DFT results

the reaction Ir(acac)(CO)2* + O* → Ir(CH3C(O)CC(CH3)O)(CO)2* + OH* on Ir(111) precovered with 7.4 O per nm² (1.61 nm² cell, acac: acetylacetonate) was studied in optB88-vdW//rev-vdW-DF2 (remark: the same calculation in rev-vdW-DF2 missed its lab check on clean surfaces' barriers), where its Ea relative to separately adsorbed reactants equals 1.78 eV.
the elementary step cyclo[CCHCHCHCHCH]* + O* -> cyclo[CCCHCHCHCH]* + OH* on the Mo(321) surface was studied in RPBE//rev-vdW-DF2, where its Ea relative to separately adsorbed reactants equals 1.21 eV.
the reaction cyclo[C(CH2CH2)CHCHCHCH]* + O* → cyclo[C(CHCH2)CHCHCHCH]* + OH* on Ru(10-11) was studied in rev-vdW-DF2 (remark: this method missed its lab check; only an estimate, as no saddle converged), where its Ea relative to separately adsorbed reactants equals 1.11 eV.
Within r2SCAN+rVV10//rev-vdW-DF2, the reaction Rh(EtCp)(cod)* + O* → Rh(cyclo[CCH2CH2CHCHCH2CH2CH])(EtCp)* + OH* on Rh(211) (cod: 1,5-cyclooctadiene) (remark: the same calculation in rev-vdW-DF2 missed its lab check; the barrier may be far too high, as the path may not begin at the reactant's lowest pose; the slab's lower magnetic state isn't used) is found to have an Ea relative to separately adsorbed reactants of 0.90 eV.
Within r2SCAN+rVV10//rev-vdW-DF2, the reaction MoCl4* + SiCl3* → MoCl3* + SiCl4* on Si-terminated hexagonal MoSi2(10-11) (remark: the same calculation in rev-vdW-DF2 missed its lab check; the surface itself rearranges; only an estimate, as no saddle converged; further bonds break past the saddle) is found to have an Ea relative to separately adsorbed reactants of 0.45 eV.
Within optB88-vdW//rev-vdW-DF2, the reaction AlI2* + CoCl2* → AlClI2* + CoCl* on the Al/Co-terminated CoAl(110) surface (remark: the same calculation in rev-vdW-DF2 missed its lab check; a bond is so stretched that an adsorbate may be little more than its pieces; close to its periodic image, so may depend on the cell's size; only an estimate, as no saddle converged; further bonds break past the saddle; the top lies below the separated reactants or products) is found to have an Ea relative to separately adsorbed reactants of -0.15 eV.
Within RPBE//rev-vdW-DF2, the reaction AlH(CH3)2* + TaI5* → AlH(CH3)2I* + TaI4* on the Al-terminated Al3Ta(110) surface (remark: only an estimate, as no saddle converged) is found to have an Ea relative to separately adsorbed reactants of 0.91 eV.
the SiF* + H* → HF* + Si* step on the Si-terminated (112) facet of tetragonal WSi2 was studied in rev-vdW-DF2 (remark: this method missed its lab check; the surface itself rearranges), where its Ea relative to separately adsorbed reactants equals 1.95 eV.
the O*-assisted conversion of Cu(acac)2* to Cu(CH3C(O)CHC(CH2)O)(acac)* + OH* on Cu(111) (acac: acetylacetonate) was studied in optB88-vdW//rev-vdW-DF2 (remark: the same calculation in rev-vdW-DF2 missed its lab check; the barrier may be too low, as DFT didn't follow the whole path; a lower minimum lies just before the saddle), where its Ea relative to separately adsorbed reactants equals 0.46 eV.
the MoO(NH2)Cl(a) + H(a) → MoO(NH2)(a) + HCl(a) step on a β-Mo2N(001) slab with both Mo and N in the terminating layer was studied in r2SCAN+rVV10//rev-vdW-DF2 (remark: the same calculation in rev-vdW-DF2 missed its lab check; only an estimate, as no saddle converged), where its Ea relative to separately adsorbed reactants equals 3.57 eV.
Within optB88-vdW//rev-vdW-DF2, the step in which adsorbed CH2C(O)CHC(CH)O and adsorbed O react to give adsorbed CH2C(O)CHC(C)O and adsorbed OH on Co(0001) (remark: the same calculation in rev-vdW-DF2 missed its lab check) is found to have an Ea relative to separately adsorbed reactants of 1.50 eV.
Within optB88-vdW//rev-vdW-DF2, the reaction ScBr3* + AlCl2* → AlBrCl2* + ScBr2* on Al/Sc-terminated Al3Sc(111) (remark: the same calculation in rev-vdW-DF2 missed its lab check; the barrier may be too low, as DFT didn't follow the whole path; the top lies below the separated reactants or products) is found to have an Ea relative to separately adsorbed reactants of 0.59 eV.
Within RPBE//rev-vdW-DF2, the reaction TiCpCl3* + SiH3* → TiCpCl2* + SiH3Cl* on Si-terminated C54-TiSi2(111) (remark: only an estimate, as no saddle converged) is found to have an Ea relative to separately adsorbed reactants of 1.02 eV.
Within rev-vdW-DF2, the reaction CH3CH(CH3)O* + N2H4* → CH3CH(CH3)OH* + NH2NH* on the N/Ti-terminated TiN(100) surface (remark: this method missed its lab check; a lower minimum lies just before the saddle; the top lies below the separated reactants or products) is found to have an Ea relative to separately adsorbed reactants of 0.43 eV.
Within RPBE//rev-vdW-DF2, the reaction RuHF4* + H* → RuF4* + H2* on Al-terminated RuAl(100) is found to have an Ea relative to separately adsorbed reactants of 2.02 eV.
the reaction TiI4* + H* → TiI3* + HI* on Al-terminated Al3Ti(110) was studied in rev-vdW-DF2 (remark: this method missed its lab check; probably too high; only an estimate, as no saddle converged), where its Ea relative to separately adsorbed reactants equals 1.73 eV.
Within optB88-vdW//rev-vdW-DF2, the reaction NiCl2* + Al* → AlCl* + NiCl* on Al/Ni-terminated NiAl(110) (remark: the same calculation in rev-vdW-DF2 missed its lab check; a lower minimum lies just before the saddle) is found to have an Ea relative to separately adsorbed reactants of 0.10 eV.
the reaction SiF* + H* → HF* + Si* on Ni/Si-terminated NiSi(111) was studied in RPBE//rev-vdW-DF2, where its Ea relative to separately adsorbed reactants equals 2.23 eV.